Simulation summary

crystal & case & theory & remark & result \\
\hline
InGaZnO4 with an amorphous structure & In atom (with a share of the trapped electrons; neighbours O at 2.10, 2.17 and 2.22 Å; nearest metal Ga at 2.57 Å; 5.11 Å from the defect) at an O vacancy holding one H (charge -1; as H on metal; the missing O was bonded to 1 In, 1 Ga and 2 Zn; nearest metals Zn at 1.9 Å, Zn at 2.1 Å, In at 2.7 Å, Ga at 2.7 Å and Zn at 3.1 Å) & HSE06 ΔSCF on r2SCAN geometries & not checked against measurements; a learned potential made the glass; metals trap two of the electrons, and in HSE06 such forms are almost never as stable as charge +1; without the cell's charged background, about 0.2 eV higher per unit of positive charge & core-level In 3d binding-energy shift (relative to its element's mean in the defect-free film) -0.56 eV \\
hydroxylated α-cristobalite SiO2(101) (single silanols, 4.9 OH/nm²) & N atom (in C8H19HfN2; bonded to 2 C and Hf) of the adsorbed product of the step O-Hf(NEt2)3* → O-Hf(NEt2)(NEtCHMe)* + HNEt2 (earlier: Hf(NEt2)4 binds at O-H and loses NEt2 as HNEt2), 0.61 nm⁻² coverage & HSE06 ΔSCF on r2SCAN+rVV10 geometries & its lab check passed, but had no case like this; the product may have lower forms & core-level N 1s binding energy (from the vacuum level of the adsorbate-free surface, calibrated to one measured line) 402.38 eV \\